Simulation summary

Calculations on Ge$_2$KPt$_5$ [Immm, No. 71] with r²SCAN yield a Ge quadrupolar coupling constant C$_Q$ (absolute value) of 44.8 MHz and a highest-frequency Ge NQR line of 7.35 MHz.

With r²SCAN, we obtain for ZrCo2Ga3 [Cmcm] a Co quadrupolar coupling constant C$_Q$ (absolute value) of 9.84 MHz and a highest-frequency Co NQR line of 2.03 MHz.

With r2SCAN+rVV10, we obtain for CrP$_2$RbS$_3$Se$_4$ [C2, No. 5] a Cr quadrupolar coupling constant C$_Q$ (absolute value) of 1.52 MHz, a highest-frequency Cr NQR line of 0.760 MHz, an EFG tensor eigenvalue V$_{zz}$ for P of 3.24 ×10²¹ V/m² and a P quadrupolar asymmetry parameter η$_Q$ of 0.19.

Calculations on LaO$_6$Sr$_2$Ta [C2/m, No. 12] with r²SCAN yield a La quadrupolar coupling constant C$_Q$ (absolute value) of 55.0 MHz, a highest-frequency La NQR line of 11.8 MHz, an EFG tensor eigenvalue V$_{zz}$ for Ta of -4.44 ×10²¹ V/m², a Ta quadrupolar asymmetry parameter η$_Q$ of 0.10, a Ta quadrupolar coupling constant C$_Q$ (absolute value) of 340 MHz and a highest-frequency Ta NQR line of 72.8 MHz.

With r²SCAN, we obtain for In$_2$Na$_2$O$_6$Pd [C2/m, No. 12] an In quadrupolar coupling constant C$_Q$ (absolute value) of 157 MHz and a highest-frequency In NQR line of 26.1 MHz.

Calculations on orthorhombic Tl5AsSe4Br2 [Amm2] with r2SCAN+rVV10 yield a Br quadrupolar coupling constant C$_Q$ (absolute value) of 55.0 MHz and a highest-frequency Br NQR line of 27.5 MHz.

With r2SCAN+rVV10, we obtain for As$_4$CuSn$_2$Zn [I$\bar{4}$, No. 82] a Zn quadrupolar coupling constant C$_Q$ (absolute value) of 1.09 MHz, a highest-frequency Zn NQR line of 0.327 MHz, an EFG tensor eigenvalue V$_{zz}$ for As of -14.9 ×10²¹ V/m², an As quadrupolar asymmetry parameter η$_Q$ of 0.56, an As quadrupolar coupling constant C$_Q$ (absolute value) of 112 MHz and a highest-frequency As NQR line of 59.0 MHz.

With r²SCAN, we obtain for AlBaO$_6$Os [P312, No. 149] an Al quadrupolar coupling constant C$_Q$ (absolute value) of 0.951 MHz, a highest-frequency Al NQR line of 0.284 MHz, an EFG tensor eigenvalue V$_{zz}$ for O of 6.90 ×10²¹ V/m², an O quadrupolar asymmetry parameter η$_Q$ of 0.80, an O quadrupolar coupling constant C$_Q$ (absolute value) of 4.27 MHz and a highest-frequency O NQR line of 1.17 MHz.

With r²SCAN, we obtain for Ba2Ir2Ga2B [C2/m] a Ga quadrupolar coupling constant C$_Q$ (absolute value) of 37.7 MHz, a highest-frequency Ga NQR line of 21.2 MHz, an EFG tensor eigenvalue V$_{zz}$ for B of -2.63 ×10²¹ V/m², a B quadrupolar asymmetry parameter η$_Q$ of 0.06, a B quadrupolar coupling constant C$_Q$ (absolute value) of 2.58 MHz and a highest-frequency B NQR line of 1.29 MHz.

Calculations on AlLa$_2$Ni$_4$P$_3$ [P$\bar{4}$m2, No. 115] with r²SCAN yield an Al quadrupolar coupling constant C$_Q$ (absolute value) of 12.1 MHz and a highest-frequency Al NQR line of 3.62 MHz.

With r2SCAN+U, we obtain for As$_2$Co$_2$O$_8$Sr [R$\bar{3}$, No. 148] a Co quadrupolar coupling constant C$_Q$ (absolute value) of 107 MHz, a highest-frequency Co NQR line of 22.9 MHz, an EFG tensor eigenvalue V$_{zz}$ for As of -7.72 ×10²¹ V/m², an As quadrupolar asymmetry parameter η$_Q$ of 0.00, an As quadrupolar coupling constant C$_Q$ (absolute value) of 58.0 MHz and a highest-frequency As NQR line of 29.0 MHz.

Calculations on CoGa$_2$Mg$_8$ [C2/m, No. 12] with r²SCAN yield a Ga quadrupolar coupling constant C$_Q$ (absolute value) of 14.9 MHz and a highest-frequency Ga NQR line of 8.12 MHz.

With r2SCAN+rVV10, we obtain for BaLaAuTeS2 [Cmcm] a S quadrupolar coupling constant C$_Q$ (absolute value) of 15.3 MHz and a highest-frequency S NQR line of 7.66 MHz.

Calculations on HfLa$_6$O$_{12}$ [R$\bar{3}$, No. 148] with r²SCAN yield a Hf quadrupolar coupling constant C$_Q$ (absolute value) of 2167 MHz and a highest-frequency Hf NQR line of 464 MHz.

With r²SCAN, we obtain for BiFO [Pbcm, No. 57] an O quadrupolar coupling constant C$_Q$ (absolute value) of 1.13 MHz, a highest-frequency O NQR line of 0.326 MHz, an EFG tensor eigenvalue V$_{zz}$ for F of -3.20 ×10²¹ V/m² and a F quadrupolar asymmetry parameter η$_Q$ of 0.27.

With r2SCAN+rVV10, we obtain for tetragonal C24H28LiN8PrS4 [#82] a S quadrupolar coupling constant C$_Q$ (absolute value) of 32.0 MHz and a highest-frequency S NQR line of 16.5 MHz.